Computed values

Within LAK on r²SCAN geometries, an O atom (neighbours Ga at 1.87 Å (which has 3 O), Ga at 1.89 Å (4 O), In at 2.06 Å (6 O); 2.97 Å from the defect) at an O vacancy (charge +1; the missing O was bonded to 3 In and 1 Ga; nearest metals Ga at 1.8 Å, In at 2.3 Å, In at 2.5 Å, In at 2.7 Å and Ga at 3.3 Å) in amorphous InGaZnO4 with a low mass density of 5.53 g cm⁻³ (remark: a learned potential made the glass; this form is never the stable one in HSE06) is found to have a net s spin on the atom (in its PAW sphere) of 0.004 electrons and a net p spin on the atom (in its PAW sphere) of 0.053 electrons.